Within r2SCAN+rVV10, O-substituted ZrN(100) (1.2 N per nm² replaced, starting from the bare surface) (0.84 nm² surface cell) (remark: from a provisional projection) is found to have an O-Zr ICOHP (avg.), added O attached to 5 Zr of -2.49 eV and an ICOBI-derived mean bond order of O–Zr bonds formed by added O having 5 Zr in the first coordination shell of 0.32.